Sr$_{7}$ZrN$_{6}$ [Pbcn]
functional: r2SCAN meta-GGA
ΔH$_{f}$: -0.94 eV atom⁻¹

Y$_{5}$Si$_{3}$ [P6$_{3}$/mcm]
functional: r2SCAN meta-GGA
spin polarization P of the electric current (P < 0 for minority spin): 0.00 %
smallest principal plasma frequency: 1.62 eV
maximum plasma frequency over all directions: 1.70 eV
resistivity–MFP product: 43.8 10⁻¹⁶ Ω m²
resistivity × electron MFP, best axis: 35.7 10⁻¹⁶ Ω m²
ρλ along the worst axis: 49.4 10⁻¹⁶ Ω m²

orthorhombic perovskite NdGaO$_{3}$, temperature: 300, carriers: electrons, doping: 19
functional: r2SCAN meta-GGA
AMSET peak σS² along the most favourable axis divided by σS² along the least favourable axis at equal n-type doping and 300 K: 1.3
maximum figure of merit zT under electron doping at 300 K using an assumed lattice thermal conductivity: 0.10
CBM deformation potential E$_{def}$: 10.7 eV
ion-clamped dielectric constant passed to AMSET: 4.5
relative permittivity ε$_{r}$ (static, AMSET input): 20.2
effective POP energy: 68 meV

delafossite CuTaN$_{2}$
functional: r2SCAN meta-GGA
remark: without LO-TO splitting
highest Γ-point phonon frequency: 794 1/cm

AgBr$_{2}$ [P$\bar{1}$]
functional: r²SCAN+rVV10
ΔH$_{f}$: -0.28 eV atom⁻¹

NbRuSb half-Heusler, gap: G0W0, wavelength: 589, thickness: 50
functional: an independent-particle absorption spectrum (r²SCAN, shifted to G0W0's gap)
theoretical offset of the absorption edge above E$_{g}$: 1.19 eV
refractive index at 589 nm: 5.56
refractive-index anisotropy at 589 nm: 0.000

TaMo$_{7}$ [Immm], (112)-oriented surface
functional: r2SCAN meta-GGA
electron work function: 4.31 eV

Ca$_{3}$SnTe$_{4}$ [Pm$\bar{3}$m]
functional: r²SCAN+rVV10
ΔH$_{f}$: -1.51 eV atom⁻¹